4H-CSi, Fe interstitial defect (Fe_{i}), 4H polytype, charge 0, spin 1, about C3v symmetry, nucleus: C with 1 Fe at 1.83 Å and 4 Si at 1.84 to 2.05 Å, 1.83 Å from the atom with the most spin; DD-PBE0 on HSE06 geometries; isotropic HFCC for ¹³C: -2.77 MHz; dipolar ¹³C hyperfine coupling constant T (A∥ = a_iso + 2T): -4.78 MHz; local spin population from Voronoi analysis: 0.264 electrons
diamond (C), substitutional N impurity (N_{C}), charge 0, spin 1/2, about C3v symmetry, nucleus: C with 4 C at 1.54 to 1.55 Å, 2.52 Å from the atom with the most spin, mean of 6 alike; r2SCAN on HSE06 geometries (remark: in a test radical the isotropic part was over 25% off the all-electron value); isotropic HFCC for ¹³C: 10.2 MHz; dipolar ¹³C hyperfine coupling constant T (A∥ = a_iso + 2T): 1.19 MHz